Computed values

| compound | symmetry | case | theory | E_vac − E_VBM [eV] |
|---|---|---|---|---|
| K2Li2S4Th | C2/m | (010) surface plane, 6.2-Å-thick slab | DFT-HSE06 | 3.63 |
| Rb2TeO2F4 | - | (110) film, about 10 Å thick ({10-10} on the underlying hexagonal axes) | HISS | 7.89 |
| O2RbSb | C2/c | (001) surface plane, 7.0-Å-thick slab | HSE12s+SOC | 5.01 |
| ClTl | Fm-3m | (001) surface plane, 19.0-Å-thick slab | LAK | 5.85 |
| Ga4O8Si | C2/m | (110) surface plane, 8.5-Å-thick slab | DFT-HSE06 | 8.45 |
| Bi2CaO4 | Fdd2 | (010) surface plane, 14.9-Å-thick slab | SOGGA | 4.62 |
| Se2TeZn3 | Cc | (010) surface plane, 12.3-Å-thick slab | DFT-PBEsol | 5.45 |
| AgCs3K2Sb2 | R-3m | (11-20) surface plane, 9.3-Å-thick slab | optPBE-vdW | 2.83 |
| ordered RbCl0.2I0.8 | Immm | (010) surface plane, 10.8-Å-thick slab | DFT-PBEsol | 5.51 |
| CsAsH2 | Cm | (010) surface, 8.9 Å film | SCAN+rVV10 | 3.38 |
| Mg3MoN4 | C2/m | (110) surface plane, 11.2-Å-thick slab | HISS | 5.40 |
| ScAsTe | Pnma | (010) surface, 7.8 Å film | DFT-r2SCAN | 4.80 |